amorphous In-Zn mixed oxide with a molar In-to-Zn ratio of 1:2, Zn atom (bonded to 5 O; 3.18 Å from the defect) at an O vacancy (charge +2; the missing O was bonded to 2 In and 2 Zn; nearest metals Zn at 2.3 Å, Zn at 2.3 Å, In at 2.7 Å, In at 3.0 Å and Zn at 3.0 Å) by r²SCAN (remark: not checked against measurements; a learned potential made the glass; without the cell's charged background, about 0.2 eV higher per unit of positive charge; with the core hole its sign may differ) → initial-state Zn 1s binding-energy shift (relative to its element's mean in the defect-free film) 0.05 eV, initial-state Zn 1s binding-energy shift (relative to the same atom without the defect) 0.04 eV